Computed values

compound; case; functional; remark; initial-state O 1s binding energy relative to the average for oxygen in the defect-free film [eV]; initial-state ΔBE(O 1s) vs. the same atom without the defect [eV]
InGaZnO4 with an amorphous structure; "O atom (bonded to 1 In, 1 Ga and 1 Zn; 3.60 Å from the defect) at an O vacancy holding one H (charge -1; as H on metal; the missing O was bonded to 1 In, 2 Ga and 1 Zn; nearest metals Zn at 1.8 Å, Ga at 2.2 Å, Ga at 2.4 Å, In at 2.5 Å and Ga at 2.9 Å)"; r2SCAN; "not checked against measurements; a learned potential made the glass; it may ionize in a larger cell; metals trap two of the electrons, and in HSE06 such forms are almost never as stable as charge +1; includes a lasting rearrangement of the glass; without the cell's charged background, about 0.2 eV higher per unit of positive charge; with the core hole its sign may differ"; -0.14; 0.07